TiCrRuGa (F-43m)
functional: r²SCAN
electrons per atom (filled shells, Ti 3d): 2.9
band centre from the Fermi level (filled shells, Ti 3d): -2.44 eV
electrons per atom (filled shells, Cr 3d): 5.0
band centre from the Fermi level (filled shells, Cr 3d): -2.70 eV
electrons per atom (filled shells, Ru 4d): 7.4
band centre from the Fermi level (filled shells, Ru 4d): -2.85 eV

rhombohedral La8As3NTe4 (R-3m)
functional: r²SCAN+rVV10
colour CIELAB (L*): 59
colour CIELAB (a*): -5
colour CIELAB (b*): -1
colour CIELAB (C*): 5

tetragonal Rh3Ge (I4/mcm)
functional: r²SCAN
field gradient Vzz (Ge): -5.18 ×10²¹ V/m²
field gradient's asymmetry (Ge): 0.00
quadrupole coupling size (Ge): 24.5 MHz
highest NQR line (Ge): 4.09 MHz

monoclinic zinc germanium nitride (ZnGeN2) (P2_1/c)
functional: r²SCAN shifted to the HSE06 gap
refractive index at 589 nm (at 19° from a): 2.28
refractive index at 589 nm (along b): 2.29
refractive index at 589 nm (at 20° from c): 2.30
experiment: ZnGeN2 (Pna21): refractive index 2.34 (film, at 632.8 nm, in the basal plane, TM guided mode, assumed to be n_y)

C8H5BrO4 (P-1)
functional: r²SCAN+rVV10
elastic constant (C11): 33.1 GPa
elastic constant (C12): 15.7 GPa
elastic constant (C13): 26.4 GPa
elastic constant (C22): 36.9 GPa
elastic constant (C23): 17.4 GPa
elastic constant (C33): 36.1 GPa

tetragonal UPdSb2 (P4/nmm)
functional: r²SCAN
electrons per atom (filled shells, U 6d): 2.7
electrons per atom (filled shells, U 5f): 3.0
band centre from the Fermi level (filled shells, U 5f): -0.65 eV
electrons per atom (filled shells, Pd 4d): 9.3
band centre from the Fermi level (filled shells, Pd 4d): -3.12 eV
electrons per atom (filled shells, Sb 5s): 1.5

YPt7Sb2 (I4/mmm)
functional: r²SCAN
elastic constant (C11): 228 GPa
elastic constant (C12): 156 GPa
elastic constant (C13): 143 GPa
elastic constant (C33): 237 GPa
elastic constant (C44): 65.2 GPa
elastic constant (C66): 102 GPa

tetragonal Ni3Pt4Ga (I4/mmm)
functional: r²SCAN
site moments (Pt): 0.25 μB

CaRh2TeO6 (R3)
functional: r²SCAN
field gradient Vzz (Ca): 2.34 ×10²¹ V/m²
field gradient's asymmetry (Ca): 0.00
quadrupole coupling size (Ca): 2.31 MHz
highest NQR line (Ca): 0.495 MHz
field gradient Vzz (Te): -25.4 ×10²¹ V/m²
field gradient's asymmetry (Te): 0.00

Sr7Mn4O15 (P21/c)
functional: r²SCAN+U
electron effective mass: 6.30 m_e

monoclinic Y4AlSeS2 (P2/m)
functional: r²SCAN
permittivity at 633 nm (ε1): -0.98
permittivity at 633 nm (ε2): 10

orthorhombic CaYPtZn (Amm2)
functional: r²SCAN
mean Bader charge (Ca): 1.34 e
mean Bader charge (Y): 1.62 e
mean Bader charge (Pt): -2.06 e
mean Bader charge (Zn): -0.90 e